Formula	Symmetry	System	Theory	Remark	Result
SnSSe	F-43m	(110) surface, 9.4 Å film	r2SCAN+D3(BJ)	-	electron affinity 5.0 eV
(100)-oriented La2Ni2In surface	P4/mbm	slab thickness = 11.3 Å	PET-OMat-S (machine-learned potential)	-	surface energy 0.9 J/m²
Ca2SnSb2	C2/m	-	HSE06 hybrid DFT	-	computed band gap 0.0 eV
SrZn3Ga9	P-1	Sr_i^×, supercell of 26 atoms	HSE06 hybrid DFT	doubtful: a label or description may not fit the structure that was computed	density of states within about 0.4 eV of the Fermi level 0.276 states/eV per atom